{"compound": "unmodified nickel (111)", "system": "ordered monolayer of the carboxylic acid C7HF5O2 (R-COOH → RCOO* + ½ H2, R = pentafluorophenyl), grafting density 2.75 molecules/nm², 1 per simulation cell", "method": "r2SCAN+rVV10 on rev-vdW-DF2 geometries", "remark": "not checked against measurements", "per-molecule reaction energy ΔEr (from the uncoated surface and gaseous reactant, ΔEr < 0 favorable) [eV]": -1.51, "work function Φ of the uncoated substrate [eV]": 5.01}
{"compound": "CH3OH on Rh(111) with 3.0 preadsorbed PF3 per nm²", "system": "in-plane cell area 1.01 nm²", "method": "r2SCAN+rVV10//rev-vdW-DF2", "remark": "the same calculation in rev-vdW-DF2 missed its lab check on clean surfaces; the slab's lower magnetic state isn't used", "surface binding energy of the adsorbate, Eb (negative if bound) [eV]": -0.95, "change in E_ads with respect to the pristine surface (positive = less strongly bound) [eV]": -0.13}
{"compound": "aqueous reaction of water with the TiO2 model cluster TiF3-OTi(OH)3 that breaks the Ti–O bond", "system": "neat H₂O, hydrolytic route, 3 added explicit H₂O", "method": "ωB97M-V/SMD//B3LYP-D4", "remark": "this method missed its lab check; the metal has fewer neighbors than in many solids, so may react far more easily than its film; the metal may hold too few waters; ωB97M-V's barriers on metals are below measured ones; forms with a further bridge, which can be much lower, were left out", "maximum Gibbs energy rise from the reactants or any minimum to a later transition state at 25 °C [kJ/mol]": 48.5, "log10 of the pseudo-first-order Eyring rate constant per bond in s⁻¹ at 25 °C in pure water": 4.3}
{"compound": "amorphous InGaZnO4 with a low mass density of 5.24 g cm⁻³", "system": "O atom (bonded to 2 Ga and 1 Zn; 3.59 Å from the defect) at interstitial H (charge +1; as a hydroxyl; nearest metals Zn at 2.5 Å, In at 2.7 Å, Zn at 3.0 Å, Zn at 3.1 Å and Ga at 3.4 Å)", "method": "LAK on r2SCAN geometries", "remark": "such values missed their lab check; a learned potential made the glass; includes a lasting rearrangement of the glass", "¹⁷O quadrupole coupling C_Q (eQV_zz/h) [MHz]": 3.31}
{"compound": "Si in place of one Ni atom 4.3 Å below the Al-terminated NiAl(100) surface", "method": "RPBE on rescaled rev-vdW-DF2 geometries", "remark": "the same calculation in rev-vdW-DF2 missed its lab check on pure metals; the clean slab may be magnetic", "E_f(Si_Ni) vs. solid Si and FM bulk Ni [eV]": 2.12}
{"compound": "unmodified aluminum (111)", "system": "ordered monolayer of the phosphonic acid C18H39O3P (R-PO(OH)2 → RPO3H* + ½ H2, R = octadecyl), grafting density 4.15 molecules/nm², 2 per simulation cell", "method": "rev-vdW-DF2", "remark": "this kind of calculation missed its lab check", "monolayer thickness d between the uppermost atoms of the uncoated substrate and of the molecules, neglecting H [Å]": 19.3}
{"compound": "elementary step N2H4* ⟶ NH2NH* + H* on a Ru(0001) surface precovered with hexafluoroacetylacetonate at 1.3 nm⁻²", "system": "1.59 nm² cell, hfac: hexafluoroacetylacetonate", "method": "r2SCAN+rVV10//rev-vdW-DF2", "remark": "the same calculation in rev-vdW-DF2 missed its lab check on clean surfaces' barriers; the clean surface's cell may differ in width", "change in transition-state energy from the clean surface, with both energies relative to the gas [eV]": -0.39}
{"compound": "bare TiN(100)", "system": "ordered monolayer of the sulfonic acid C6H6O3S (R-SO3H → RSO3* + ½ H2, R = phenyl), 4.48 molecules per nm², 2 per cell", "method": "rev-vdW-DF2", "remark": "this kind of calculation missed its lab check; such changes were mostly too negative", "work-function modification Δϕ due to the coating [eV]": 0.34}
{"compound": "rutile O2Ti", "system": "substitutional vanadium on the Ti site, total magnetization (μB): 0 for q = +1, 1 for q = 0", "method": "HISS", "remark": "depends on the cell's size; such barriers missed their lab check, and real ones can be far lower", "activation barrier for capture of an electron at charge +1, Marcus model [eV]": 0.23}
{"compound": "abstraction reaction Al(C2H5)3 + H → Al(C2H4)(C2H5)2 + H2 in the gas phase", "method": "PW6B95-D3(BJ)//ωB97X-D3(BJ)", "remark": "the same calculation in ωB97M-V missed its lab check on activation energies", "doublet TS enthalpy relative to isolated reactants (T = 298 K) [kJ/mol]": -14.1}
{"compound": "amorphous 1:1:4 indium-gallium-zinc oxide", "system": "In atom (bonded to 4 O and 1 H; to 4 O without the defect; 2.10 Å from the defect) at an O vacancy holding two H (charge 0; as two H on metals; the missing O was bonded to 1 In, 1 Ga and 2 Zn; nearest metals Ga at 1.8 Å, Zn at 2.1 Å, In at 2.4 Å, Zn at 2.6 Å and Ga at 3.3 Å)", "method": "DFT-r2SCAN", "remark": "not checked against measurements; a learned potential made the glass; with the core hole its sign may differ", "ΔEB(In 1s, initial state) with respect to the pristine-film In average [eV]": 0.42, "initial-state In 1s core-level binding energy shift relative to the same atom in the defect-free structure [eV]": -0.11}
{"compound": "Pt(111) (clean surface)", "system": "C atom (in C9H15Pt; bonded to H, 2 C and Pt, and to Pt of the surface; one of 2 alike) of the adsorbed product of the step Pt(MeCp)Me3 → C9H15Pt* + H* (Pt(MeCp)Me3 dissociates at a C-H bond of the ring's methyl), surface concentration Γ = 0.94 nm⁻²", "method": "PBEsol ΔSCF on r2SCAN+rVV10 geometries", "remark": "not checked against measurements; the program warned about the relaxation's electronic state; the product may have lower forms", "core-level C 1s binding-energy shift (relative to C bonded to H, 2 C and Pt in gaseous Pt(MeCp)Me3, C-C 1.43 Å, C-Pt 2.33 Å, after adding the adsorbate-free surface's work function) [eV]": 0.27}
{"compound": "HfZrO4", "space_group": "Pc", "system": "F on O's site next to N on O's site, polar orthorhombic phase, Hf and Zr in alternate (001) planes, charge -1, spin 1/2, on the O site with 1 Hf and 2 Zr at a mean 2.11 Å and the O site with 2 Hf and 2 Zr at a mean 2.19 Å, about C1 symmetry, nucleus: Zr with 6 O at 2.11 to 2.41 Å and 1 F at 2.17 Å, with the most spin", "method": "DD-PBE0 on HSE06 geometries", "remark": "hardly checked against measurements for such a metal; much of the isotropic part may be the PAW potential's error; the isotropic part is numerically unsure by about 3 MHz; the orbital term is left out, and may be large; the isotropic part lacks core polarization", "isotropic hyperfine parameter a for zirconium-91 [MHz]": 84.0}
{"compound": "α-cristobalite SiO2(101) with 4.9 Q³ silanols/nm²", "system": "C atom (in C10H10O3Sc; bonded to H, 2 C and Sc; C-C 1.41 to 1.42 Å, C-Sc 2.45 Å; one of 5 alike) of the adsorbed product of the step O-Sc(C5H5)2* + O3 → O-Sc(C5H5)(C5H5O3)* (earlier: ScCp3 binds at O-H and loses Cp as CpH), surface concentration Γ = 0.61 nm⁻²", "method": "r2SCAN ΔSCF on r2SCAN+rVV10 geometries", "remark": "not checked against measurements; the product may have lower forms", "core-level C 1s binding-energy shift (relative to C bonded to H, 2 C and Sc in gaseous ScCp3) [eV]": 0.14, "initial-state part of the C 1s shift (relative to C bonded to H, 2 C and Sc in gaseous ScCp3) [eV]": 0.51, "final-state (screening) part of the C 1s shift (relative to C bonded to H, 2 C and Sc in gaseous ScCp3) [eV]": -0.37}
{"compound": "short-circuited Ru(0001)/Pca2_1-HfO2(111)/Ru(0001) heterostructure", "system": "6 cation planes thick, hcp Ru strained to fit the film, abrupt single-domain model, polarization counted from cubic fluorite, polarized from bottom to top, with one O vacancy just under cation plane 3 from the bottom (by its place in the cubic fluorite), on a site that is threefold in the bulk, one per 45 Å², neutral cell, planes counted from the interface that the polarization points away from", "method": "r2SCAN+rVV10", "remark": "not checked against measurements", "layer-projected DOS at the Fermi energy, cation layer 1 [per eV per cation]": 0.13, "layer-projected DOS at the Fermi energy, cation layer 2 [per eV per cation]": 0.26, "layer-projected DOS at the Fermi energy, cation layer 3 [per eV per cation]": 0.32, "layer-projected DOS at the Fermi energy, cation layer 4 [per eV per cation]": 0.027, "layer-projected DOS at the Fermi energy, cation layer 5 [per eV per cation]": 0.0078, "layer-projected DOS at the Fermi energy, cation layer 6 [per eV per cation]": 0.14}
{"compound": "near-interface Ga_Hf in an a-HfO2/a-InGa3Zn2O8 stack", "system": "0.5 Å into the amorphous HfO2 from interface 1, at a site bonded to 6 O, Fermi level at the VBM of amorphous InGa3Zn2O8, against α-Ga and hcp Hf", "method": "HISS", "remark": "one site in one model; not converged with the cell's size; a hybrid's energy for a metal is a doubtful reference; not checked against measurements", "formation energy (q = 0) [eV]": 7.45, "formation energy (q = -1) [eV]": 9.22}
{"compound": "FLi(111) surface", "space_group": "Fm-3m, No. 225", "system": "16.1 Å thick slab, stepped cut, 5.64 × 5.64 Å surface cell, γ = 60°, topmost F atom on one of the two faces", "method": "DFT-r2SCAN", "remark": "a lower structure may be missing; may depend on the slab's thickness", "net Bader charge [e]": -0.91, "d_min(F-Li) [Å]": 1.819}
{"compound": "MgO", "system": "nearest-neighbor Sc_Mg–Ti_Mg pair, charge +1, spin 1, about C2v symmetry, nucleus: O with 1 Sc at 2.13 Å and 5 Mg at 2.13 Å, 4.65 Å from the atom with the most spin, mean of 2 alike", "method": "PBEsol on HSE06 geometries", "¹⁷O hyperfine coupling (Axx + Ayy + Azz)/3 [MHz]": 0.21, "electron–nuclear dipolar coupling constant T for ¹⁷O (A∥ = A_iso + 2T) [MHz]": -0.46, "¹⁷O quadrupolar coupling constant CQ [MHz]": -0.24, "net spin within the atom's Voronoi cell [electrons]": 0.009}
{"compound": "Pca2₁ Hf0.5Zr0.5O2 with Zn on 3.12% and W on 3.12% of the cation sites", "system": "relaxed lattice parameters and positions (zero stress), one Hf15Zr15ZnWO64 SQS, no configurational averaging", "method": "r2SCAN+rVV10", "remark": "not checked against measurements", "a lattice parameter [Å]": 5.247, "lattice parameter b [Å]": 5.031, "c lattice parameter [Å]": 5.059}
{"compound": "gaseous GeCl2(py)", "system": "name: dichloro(pyridine)germanium", "method": "binary-encounter-Bethe (BEB) theory on Hartree-Fock orbitals with an ωB97M-V threshold", "remark": "this method missed its lab check", "maximum total electron ionization cross section σ_max [Å²]": 21.3}
{"compound": "a 6-layer stack of WSe2 in AbA BcB AbA CaC BcB CaC stacking", "system": "sites lettered from the bottom, anions in capitals", "method": "r2SCAN+rVV10", "remark": "not checked against measurements", "binding energy per interface between layers [meV/Å²]": 21.92}
{"compound": "one Cr atom on free-standing pristine monolayer 1T-PtS2", "method": "RPBE on r2SCAN+rVV10 geometries", "remark": "the same calculation in r2SCAN+rVV10 missed its lab check; at its deepest site the atom has taken the place of one Pt, which it pushed off", "binding energy at the most stable site, relative to the free atom (positive = bound) [eV]": 2.49}
{"compound": "amorphous ternary oxide containing indium and gallium in a mole ratio of 2 to 1", "system": "O atom (bonded to 3 In and 1 Ga; 3.49 Å from the defect) at an O vacancy holding one H (charge -1; as H on metal; the missing O was bonded to 2 In and 2 Ga; nearest metals In at 1.6 Å, In at 2.0 Å, Ga at 2.2 Å, Ga at 3.0 Å and Ga at 3.3 Å)", "method": "HSE06 on r2SCAN geometries", "remark": "such values missed their lab check; a learned potential made the glass; it may ionize in a larger cell; metals trap two of the electrons, and in HSE06 such forms are almost never as stable as charge +1; includes a lasting rearrangement of the glass", "¹⁷O quadrupole coupling C_Q (eQV_zz/h) [MHz]": -2.53}
{"compound": "GaSb", "system": "O_Sb defect, overall spin moment 1 μB when the defect charge is 0, 0 μB when it is -1, metastable arrangement when it is -1", "method": "r2SCAN + one-dimensional multiphonon theory with HSE06 coupling", "remark": "one charge is never the lowest (negative U); such values missed their lab check badly, and real capture can be far faster", "direct multiphonon-emission cross section for conduction-band electron capture at 300 K, q = 0 [cm²]": 4.3e-14}